Calculated properties

* ordered CdSe0.2Te0.8 (space group I4/mmm, #139), +2% uniaxial strain along [110]: DFT-PBEsol V/N 26.4 A^3/atom
* Cd2ZrSiO6 (space group Fm-3m, #225): MACE-MPA-0 (machine-learned potential) V/N 11.6 A^3/atom
* Li8SiGeO8 (space group Amm2, #38), -0.8% uniaxial strain along [010]: DFT-PBE me* 0.64 m₀
* MnGaB3O7 (space group Cmme, #67): PBE+U ΔHf -2.53 eV atom⁻¹